DFT (r2SCAN) run on F-modified a-InGaZnO4 (O → 2 F, 0.9 per nm²), initially bare, recoil ejection of F from the surface, kick along the outward normal to the F atom, which has 1 F-In and 1 F-Ga bonds to the surface and is outermost, 1.16 nm² cell at 0 K (remark: not checked against measurements; a learned potential made the glass) finished: ΔE for removal of neutral F to infinity (all atoms frozen) = 5.78 eV